Simulation summary

Calculations on CsCl-type PdLi [Pm-3m] with HSE yield a DOS within ~0.2 eV of EF of 0.181 states/eV per atom and an average vF of 12.25 10⁵ m/s.

Calculations on ZnInAlO4 [Imma] with HSE yield a theoretical band gap of 3.9 eV.